DFT results

amorphous phase of InGaZnO$_{4}$ (3 K/ps quench), O atom (neighbours Zn at 1.98 Å (which has 4 O), In at 2.13 Å (6 O), Ga at 2.18 Å (5 O), In at 2.20 Å (6 O)), defect-free, quenched sample 1, 1 eV broadening, energy scale calibrated to ZnO's measured peak; r2SCAN with half a core hole (remark: not checked against measurements; a learned potential made the glass); cross section at the 1st of 2 maxima in the O K-edge NEXAFS spectrum 1.04 Mb; σ$_{abs}$ at O K-edge peak 2 of 2 1.17 Mb
Al(OMe)3 adsorbed on α-cristobalite SiO2(101) with 4.9 single silanols per nm², coverage 0.61 per nm², intact; rev-vdW-DF2//r2SCAN+rVV10 (remark: the same calculation in r2SCAN+rVV10 missed its lab check; counts from the monomer, though the vapour can be largely dimers); electronic adsorption energy ΔE$_{ads}$, exothermic negative -1.75 eV